Calculated properties

When the hydrogen–lanthanum complex (Hᵢ–La_{Hf}) in monoclinic HfO₂ [P2₁/c, #14] (overall spin moment 1 μB when the defect charge is +1, 0 μB when it is 0, metastable arrangement when it is 0) is calculated with DD-r²SCAN (remark: such values missed their lab check), the vertical emission energy if radiative (electron capture at charge +1) is 3.94 eV.